DFT results

β-Ga2O3 (C2/m), Sb on Ga's site, charge +1, spin 1/2, on the Ga site with 6 O at a mean 2.00 Å, about Cs symmetry, nucleus: Sb with 6 O at 2.05 to 2.17 Å, part of the defect and with the most spin
functional: DD-PBE0 on HSE06 geometries
remark: this charge is never the stable one; the isotropic part lacks core polarization
isotropic part of the ¹²¹Sb hyperfine tensor: 17178 MHz
anisotropic HFCC A_dip(¹²¹Sb) (with A∥ = A_iso + 2A_dip): 8.48 MHz

cassiterite (O2Sn), In(Sn)-Sb(Sn) complex, charge +1, spin 1/2, about Cs symmetry, nucleus: Sb with 6 O at 1.96 to 2.01 Å, part of the defect, 5.08 Å from the atom with the most spin
functional: r²SCAN on HSE06 geometries
remark: the isotropic part lacks core polarization; in a test radical the isotropic part was over 25% off the all-electron value
isotropic part of the ¹²¹Sb hyperfine tensor: -2.52 MHz
anisotropic HFCC A_dip(¹²¹Sb) (with A∥ = A_iso + 2A_dip): 0.12 MHz